Calculated properties

At the r²SCAN level, Pd3AuPb2Bi2 (space group Cm) shows an E_f of -0.21 eV atom⁻¹.
According to r2SCAN+rVV10, Nb3WMo (space group I4mm) has an E_f of -0.07 eV atom⁻¹.
According to r2SCANh, Zn16Ge8Si7BN32 (space group P1) has an E_f of -0.61 eV atom⁻¹.
At the r²SCAN level, AgTiF6 (space group P-1) shows an E_f of -2.77 eV atom⁻¹.
According to r²SCAN, SrRh6As4 (space group P-6m2) has an E_f of -0.68 eV atom⁻¹.
According to HSE, AgScO2 (space group P63/mmc) has an E_f of -2.39 eV atom⁻¹.
At the r²SCAN level, sulvanite Cu3VS4 (space group P-43m) shows an E_f of -0.72 eV atom⁻¹.
At the r²SCAN level, Mg2Ag6Ga3 (space group P-1) shows an E_f of -0.06 eV atom⁻¹.
According to r2SCAN+rVV10, Bi11In20WSe48 (space group P1) has an E_f of -0.48 eV atom⁻¹.
According to r²SCAN, orthorhombic yttrium manganate (space group Pnma) has an E_f of -3.03 eV atom⁻¹.
According to r²SCAN, Y2Mn3RuGe4 (space group P-4m2) has an E_f of -0.64 eV atom⁻¹.
At the r2SCAN+rVV10 level, Ba6Al2O8(O2) (space group I4/m) shows an E_f of -2.91 eV atom⁻¹.